Computed values

Q: What does r²SCAN with semicore states give for an O atom (bonded to 1 In and 2 Ga at 1.80 to 2.17 Å) in low-density amorphous InGaZnO4 (5.53 g/cm³) (defect-free, quenched sample 5) (remark: such values missed their lab check; a learned potential made the glass)?
A: The NQCC C_Q for ¹⁷O is 5.19 MHz.